First-principles data

MACE-MPA-0 (machine-learned potential) predicts that LaO₆SbSn (P3̄1c, No. 163) has a formation energy of -2.33 eV/atom. SevenNet-l3i5 (machine-learned potential) gives Mg₃Pd₁₂W (P4/mmm, No. 123) a formation energy of -0.42 eV/atom. PET-OMat-S (machine-learned potential) gives Ge₃Se₂Sn₂Te₃ (R3̄m, No. 166) a formation energy of -0.19 eV/atom. optB86b-vdW predicts that GeIrNb (P4̄2m, No. 111) (remark: doubtful: it includes the strain energy of another functional's geometry) has a formation energy of -0.34 eV/atom. vdW-DF2 predicts that AsGaIn₅P₅ (P3m1, No. 156) has a formation energy of -0.24 eV/atom. LAK gives CdMg₂Se₅Zn₂ (I4̄m2, No. 119) (remark: doubtful: it includes the strain energy of another functional's geometry) a formation energy of -1.08 eV/atom. HSE06 hybrid DFT predicts that AgAuNiSn (P3m1, No. 156) has a formation energy of 0.14 eV/atom. WC predicts that AlCdCu₃Mg (P6₃mc, No. 186) has a formation energy of -0.22 eV/atom. r2SCAN meta-GGA predicts that V5Ru3 (P4/mmm) has a formation energy of -0.35 eV/atom. HSE06 hybrid DFT predicts that Ta2P3 (C2/m) has a formation energy of -0.67 eV/atom. r2SCAN-L gives YRu (Pm-3m) a formation energy of -0.32 eV/atom. r2SCAN meta-GGA predicts that Zr3VCN3 (P4/mmm) (remark: not the ground state) has a formation energy of -1.53 eV/atom. r2SCAN+SOC gives AuIn₅La (P4/mmm, No. 123) a formation energy of -0.46 eV/atom. GGA-PBEsol predicts that Ag₃HfNaS₄ (Ima2, No. 46) has a formation energy of -0.68 eV/atom. r2SCAN meta-GGA gives Li₈O₁₆Se₃Te (P2, No. 3) a formation energy of -1.52 eV/atom. r2SCAN+rVV10 gives H₈Mn₃O₁₂P₂ (P2₁/c, No. 14) (remark: not the ground state) a formation energy of -1.75 eV/atom. r2SCAN meta-GGA predicts that Ir2PbGa2 (P63/mmc) has a formation energy of -0.17 eV/atom. DFT-LDA gives Be₈Ta₃Zr (Fmmm, No. 69) (remark: doubtful: it includes the strain energy of another functional's geometry) a formation energy of -0.15 eV/atom. GAM gives Cu₉Ni (Cm, No. 8) (remark: doubtful: it includes the strain energy of another functional's geometry) a formation energy of 0.05 eV/atom. r2SCAN+rVV10 gives AuCuIn₄Sr₂ (Amm2, No. 38) a formation energy of -0.50 eV/atom. r2SCAN meta-GGA gives Br₂I₂Sn (C2/c, No. 15) (remark: doubtful: it includes the strain energy of another functional's geometry) a formation energy of -0.77 eV/atom. r2SCAN+rVV10 gives AuCCoLa₂ (P4/mmm, No. 123) a formation energy of -0.48 eV/atom. HSE06 hybrid DFT predicts that AlPd₃ (Fm3̄m, No. 225) (remark: doubtful: it includes the strain energy of another functional's geometry) has a formation energy of -0.75 eV/atom. r2SCAN meta-GGA gives GeHfO₆Zr (I4mm, No. 107) a formation energy of -2.83 eV/atom.